Task: estimate the HSE06-D3(BJ)//r2SCAN+rVV10 result for the reaction O-[C4H12NSi]* + Hf(OtBu)4 → O-Hf(OtBu)3* + [C4H12NSi]OtBu (Hf(OtBu)4 = tetrakis(tert-butoxo)hafnium) at a full inhibitor layer of bis(dimethylamino)dimethylsilane (bound by SiMe2(NMe2)2 + H* → SiC4H12N* + C2H7N; 2.1 per nm²) on amorphous SiO2 surface bearing 4.1 OH groups per nm² (A = 1.45 nm² per cell) (remark: not checked against measurements; one patch of a glass that a learned potential made; the slab has a lower form).
Answer: energy of the transition state with respect to the separated reactants 2.20 eV, reaction energy from the separated reactants to the adsorbed products 1.58 eV and ΔE, separated reactants → separated products 0.23 eV